DFT results

YLa₃N₄ (space group Pm-3m) by PBEsol (remark: doubtful: it includes the strain energy of another functional's geometry) → mixing energy relative to LaN and YN in the Fm-3m structure 59.63 meV per atom